DFT results

1. AlN (space group P6₃mc), 30° 1/3⟨1-100⟩ partial dislocation on the basal plane, Burgers vector 1/3⟨1-100⟩, line along ⟨11-20⟩, glide plane (0001), core structure: shuffle set, without the glide set's core column, dipole array with cores 14 Å apart: DFT-r2SCAN (remark: not checked against measurements) minimum Al-N bond length at the Al core 1.86 Å, length of the most extended aluminum–nitrogen bond at the aluminum core 1.96 Å